Sc2Ag2Ti2Se7S (Cm) was studied in optB88-vdW (remark: doubtful: it includes the strain energy of another functional's geometry), where its ΔH_mix relative to ScAgTiS4 (Imma) and ScAgTiSe4 (Imma) equals 2.398 meV/atom.